Calculated properties

1. amorphous In-Ga-Zn oxide (In:Ga:Zn = 3:1:1), Zn atom (bonded to 4 O; 3.30 Å from the defect) at an O vacancy (charge +2; the missing O was bonded to 1 In and 3 Zn; nearest metals Zn at 2.2 Å, Zn at 2.6 Å, In at 2.7 Å, Zn at 2.7 Å and Zn at 3.3 Å): DFT (r2SCAN) (remark: such values missed their lab check; a learned potential made the glass) quadrupole coupling C_Q of ⁶⁷Zn -16.1 MHz, field-gradient asymmetry η 0.13
2. Ge(100)-(2×1), with one H on each dimer atom, etch step (*Ge)2(*GeH)GeF + HF(g) + NH3(g) → (*Ge)2GeF2 + *GeH2 + NH3(g) (HF breaking the Ge-Ge dimer bond, with NH3 as the proton's relay), 1.28 nm² cell: transition-state theory on rev-vdW-DF2//r2SCAN+rVV10 (remark: r2SCAN+rVV10 missed its lab check on barriers) log10 of the rate constant of crossing the barrier in s⁻¹ (from the adsorbed state, 25 °C) 0.5, log10 of the rate constant of crossing the barrier in s⁻¹ (from the adsorbed state, 250 °C) 5.5, log10 of the rate constant of crossing the barrier in s⁻¹ (from the adsorbed state, 600 °C) 8.2
3. gas-phase reaction InH2Et → InH3 + C2H4: transition-state theory on ωB97M(2)//PBE0-D3(BJ) (remark: not checked against measurements) log10 of the high-pressure rate constant in s⁻¹ (200 °C) -4.1, log10 of the high-pressure rate constant in s⁻¹ (300 °C) -1.2, log10 of the high-pressure rate constant in s⁻¹ (400 °C) 0.9
4. wurtzite AlN with Lu on 33.3% of the cation sites, (0001) film at +1% biaxial strain, one quasi-random Al32Lu16N48 cell: DFT (r2SCAN) (remark: not checked against measurements) static permittivity perpendicular to c (at fixed strain) 9.46, static permittivity along c (at fixed strain) 12.79
5. InGaZnO₄ (IGZO) (space group P2/m), interstitial gallium, Ga and Zn ordered in rows, charge +3: DFT (r2SCAN) (remark: metastable, as the same atoms form a lower defect) Bader charge of Ga (one atom 1.3 Å from the defect's centre) 1.92 e, Bader charge of Zn (one atom 1.3 Å from the defect's centre) 1.22 e, Bader charge of O (mean over 2 atoms 1.5 Å from the defect's centre) -1.29 e, Bader charge of O (one atom 2.1 Å from the defect's centre) -1.30 e, Bader charge of O (one atom 2.7 Å from the defect's centre) -1.31 e, Bader charge of Ga (one atom 2.8 Å from the defect's centre) 1.93 e
6. the gas-phase reaction ZrCl4(NMe3) → ZrCl4 + NMe3: CCSD(T)//PBE0-D3(BJ) (remark: not checked against measurements) bond dissociation enthalpy at 298 K 106.5 kJ/mol
7. clean W(110) surface, reaction [C5H14NSi]* + Zr(NMe2)4 → NMe2* + [C5H14NSi]Zr(NMe2)3* (Zr(NMe2)4 = tetrakis(dimethylamido)zirconium) at a full inhibitor layer of (dimethylamino)trimethylsilane (bound by SiMe3(NMe2) → SiC5H14N* + ½ H2; 2.0 per nm²), 1.48 nm² cell: optB88-vdW//r2SCAN+rVV10 (remark: not checked against measurements) transition-state energy (relative to the separated reactants) 1.38 eV, activation barrier (from the adsorbed state) 2.28 eV, reaction energy (from the separated reactants to the adsorbed products) 0.00 eV
8. Mo(N(CH3)2)4 adsorbed on Mo(110) precovered with 1.7 N(CH3)2 per nm², 1.75 nm² cell: r2SCAN+rVV10//rev-vdW-DF2 (remark: the same calculation in rev-vdW-DF2 missed its lab check on clean surfaces; an adsorbed state may be short-lived) change in adsorption energy from the clean surface (positive if weaker) 0.42 eV
9. free-standing (010) slab of antipolar orthorhombic (Pbca) ZrO₂ with 4 cation layers, indexed on a 10.1 × 5.3 × 5.1 Å cell, bare: one-shot HSE06 on r2SCAN+rVV10 orbitals and geometries (remark: not checked against measurements; the k-mesh can miss a band edge) electron affinity (from the bulk band edge, mean of both faces) 4.05 eV
10. a-SiO₂ slab with 4.1 surface OH per nm², triethylaluminium adsorbed on a full inhibitor layer of (dimethylamino)trimethylsilane (bound by SiMe3(NMe2) + H* → SiC3H9* + C2H7N; 2.8 per nm²), less one molecule per cell,, 1.45 nm² cell: transition-state theory on optB88-vdW//r2SCAN+rVV10 (remark: not checked against measurements; one patch of a glass that a learned potential made; the slab has a lower form; with estimated vibrations) Arrhenius activation energy of molecular desorption (250 °C) 1.15 eV, log10 of the rate constant of molecular desorption in s⁻¹ (150 °C) 5.7, log10 of the rate constant of molecular desorption in s⁻¹ (250 °C) 8.4, log10 of the rate constant of molecular desorption in s⁻¹ (350 °C) 10.1
11. clean Ru(0001) surface, band of the C-H stretch of CH3 bonded to N (the 3rd highest in wavenumber of 5 such; one mode per cell) at the reacting site after the step Hf(NMe2)4 → Hf(NMe2)3* + NMe2*, 1.0 nm² cell: r2SCAN+rVV10 (remark: such values missed their lab check in r2SCAN+rVV10; the product may have lower forms) harmonic wavenumber 2890 cm-1, anharmonic wavenumber (Morse estimate) 2759 cm-1, harmonic wavenumber with D in place of H 2083 cm-1
12. interstitial H in a non-crystalline In-Ga-Zn mixed oxide (In:Ga:Zn = 1:4:1 by moles of metal), 174-atom sample no. 3, Fermi level at the conduction band minimum, against ½H2: HISS (remark: a learned potential made the glass; not checked against measurements; includes a lasting rearrangement of the glass) formation energy at the most stable site (charge -1, as a hydroxyl beside two trapped electrons) -0.28 eV
13. amorphous multicomponent oxide with In, Ga and Zn cations in a mole ratio of 5:1:6, O atom (bonded to 1 Ga and 2 Zn; to 1 In, 1 Ga and 1 Zn without the defect; 2.22 Å from the defect) at an O vacancy (charge 0; the missing O was bonded to 1 In, 1 Ga and 2 Zn; nearest metals Ga at 1.5 Å, In at 2.0 Å, Zn at 2.1 Å, Zn at 2.8 Å and Zn at 2.9 Å): DFT (r2SCAN) (remark: not checked against measurements; a learned potential made the glass; with the core hole its sign may differ) initial-state O 1s binding-energy shift (relative to its element's mean in the defect-free film) -0.55 eV, initial-state O 1s binding-energy shift (relative to the same atom without the defect) -0.39 eV
14. gaseous GaMe2(OPh)⁻, doublet, anion of: dimethyl(phenoxo)gallium: ωB97X-D3(BJ) Hirshfeld charge on the Ga atom 0.17 e, Hirshfeld charge on each methyl ligand -0.31 e, Hirshfeld charge on the phenoxo ligand -0.56 e, Hirshfeld spin population on the Ga atom 0.70, Hirshfeld spin population on each methyl ligand 0.1, Hirshfeld spin population on the phenoxo ligand 0.09
15. amorphous In-Ga-Zn oxide (In:Ga:Zn = 2:2:1), O atom (bonded to 3 In and 1 Ga; 3.96 Å from the defect) at interstitial H (charge +1; as a hydroxyl; nearest metals In at 2.3 Å, In at 2.6 Å, In at 2.7 Å, In at 2.7 Å and Ga at 3.0 Å): DFT (r2SCAN) (remark: not checked against measurements; a learned potential made the glass; includes a lasting rearrangement of the glass; without the cell's charged background, about 0.2 eV higher per unit of positive charge; with the core hole its sign may differ) initial-state O 1s binding-energy shift (relative to its element's mean in the defect-free film) -0.49 eV, initial-state O 1s binding-energy shift (relative to the same atom without the defect) 0.04 eV
16. prereaction complex for gas-phase formation of Co(NH₂NH)Cl and HCl from CoCl₂ and N₂H₄ by protonolysis, quartet: PBE0-D3(BJ)//ωB97X-D3(BJ) (remark: not checked against measurements) enthalpy at 298 K relative to the separated reactants -124.6 kJ/mol
17. gas-phase Br-loss channel [InBrI]⁺ → [InI]⁺ + Br: ωB97M-V//ωB97X-D3(BJ) (remark: not checked against measurements) dissociation energy at 0 K 2.66 eV
18. single Mg atom on freestanding 1H-phase MoSe₂ monolayer with two Se vacancies on opposite faces at nearest sites: HSE06+rVV10 on r2SCAN+rVV10 geometries (remark: not checked against measurements) barrier to pass through the sheet from where it lands 1.78 eV
19. BaMg₂Ge₂ (space group I4/mmm), r2SCAN structure: r2SCAN with spin–orbit coupling mean Fermi velocity 4.85 ×10⁵ m/s
20. free pair of neutral carbon and bromine atoms, lowest electronic state found, head-on collision, by centre-of-mass energy: scalar-relativistic Hartree-Fock (remark: not checked against measurements) distance of closest approach (at 1000 eV) 0.3814 Å, distance of closest approach (at 3000 eV) 0.2337 Å
21. O_i point defect near the interface of a-Al₂O₃ on a-InGa₃Zn₂O₈, 0.9 Å into the amorphous InGa3Zn2O8 from interface 2, bonded to 1 Al + 1 Ga + 1 O at charge +2, bonded to 1 Ga + 1 In + 1 Zn at charge -2: TASK (remark: one site in one model; shallow levels aren't counted; includes a wider rearrangement of the stack; the defect moves or rebonds away from this site; its depth differs with its charge) stable charge with the Fermi level at the VBM of amorphous InGa3Zn2O8 0.00 e, stable charge with the Fermi level at the CBM of amorphous InGa3Zn2O8 -2 e
22. M-phase (P21/c) HfO₂ (100) film with 4 layers of metal ions and vacuum on both sides, bare: r2SCAN+rVV10 (remark: not checked against measurements) mean bond length in cation layer 1 (counted from the surface, mean of both faces) 2.073 Å, mean bond length in cation layer 2 (counted from the surface, mean of both faces) 2.121 Å
23. gas-phase ion-pair formation e⁻ + Te(vinyl)Cl → TeCl⁻ + C2H3⁺ + e⁻: B2GP-PLYP-D3(BJ)//ωB97X-D3(BJ) (remark: not checked against measurements) thermochemical threshold energy at 0 K 8.92 eV
24. individual Ru atom on an uncovered InP(110) substrate: HSE06//r2SCAN+rVV10 (remark: the same calculation in r2SCAN+rVV10 missed its lab check on barriers; the adatom is metastable, as it's lower once it enters or rearranges the surface; it may sink or react before it hops; it lies within the top layers, so is no ordinary adatom) hopping diffusion barrier in the easiest direction 0.382 eV, hopping diffusion barrier in the second easiest direction 1.081 eV